DFT results

IrCo3Ni [Imm2, orthorhombic]; DFT-PBEsol; a 2.553 Å; b lattice parameter 3.503 Å; unit-cell parameter c 12.47 Å; ρ_calc 12.73 g cm⁻³; mean nearest-neighbour (NN) spacing 2.421 Å; distance from nickel to the closest atom in its first coordination shell 2.376 Å
BaCu2SiTe4 [I222, orthorhombic]; DFT-r2SCAN; a 6.997 Å; b lattice parameter 8.205 Å; unit-cell parameter c 8.819 Å; ρ_calc 5.267 g cm⁻³; mean nearest-neighbour (NN) spacing 2.630 Å
La2Ni4Sb2CN [C2/m, monoclinic], +0.75% uniaxial strain along [010]; DFT-r2SCAN; a 12.01 Å; b lattice parameter 3.990 Å; unit-cell parameter c 6.946 Å; ρ_calc 7.802 g cm⁻³; mean nearest-neighbour (NN) spacing 2.134 Å; distance from nitrogen to the closest atom in its first coordination shell 1.898 Å
Co8Ni [I4/mmm, tetragonal]; DFT-r2SCAN; a 7.448 Å; unit-cell parameter c 3.503 Å; ρ_calc 9.060 g cm⁻³; mean nearest-neighbour (NN) spacing 2.479 Å
Sr3Ru2FeO9 [Cmcm, orthorhombic]; PBE+U; a 5.644 Å; b lattice parameter 9.767 Å; unit-cell parameter c 13.84 Å
Fe5Co4Pt [P4/mmm], +1.2% uniaxial strain along [001]; DFT-PBEsol; a 2.739 Å; unit-cell parameter c 15.29 Å; ρ_calc 10.28 g cm⁻³; mean nearest-neighbour (NN) spacing 2.441 Å; distance from platinum to the closest atom in its first coordination shell 2.661 Å; d_max from Pt to its first coordination shell 2.739 Å
carbon monoxide [Pnma, orthorhombic], at 0.5 GPa; HSE06+D3; a 7.387 Å; b lattice parameter 5.591 Å; unit-cell parameter c 3.825 Å; ρ_calc 1.177 g cm⁻³; mean nearest-neighbour (NN) spacing 1.131 Å; distance from oxygen to the closest atom in its first coordination shell 1.131 Å [experiment: CO (solid) at ambient pressure: density = 929 kg/m³, or 0.929 g/cm³ (65 K)]
Mg2GeSiO6 [Cc, monoclinic]; DFT-r2SCAN; a 9.505 Å; b lattice parameter 8.886 Å; unit-cell parameter c 5.075 Å; ρ_calc 3.886 g cm⁻³; mean nearest-neighbour (NN) spacing 1.746 Å; conventional unit-cell parameter β 102.0 °